Br2ScSe2 (P-1); r²SCAN + SOC; valence-band spin splitting 0.00 meV; spin-splitting parameter α of the valence band 0.00 eV Å; conduction-band spin splitting 0.00 meV; spin-splitting coefficient α_CB 0.00 eV Å
Ag2MgO4 (I41/a); r²SCAN + SOC; valence-band spin splitting 0.00 meV; spin-splitting parameter α of the valence band 0.00 eV Å; conduction-band spin splitting 0.00 meV; spin-splitting coefficient α_CB 0.00 eV Å